formula, symmetry, method, V/N [A^3/atom]
monoclinic Pb2SeSO6, Pm, LDA, 14.3
orthorhombic YScInN3, Imm2, PET-OMat-S (machine-learned potential), 13.1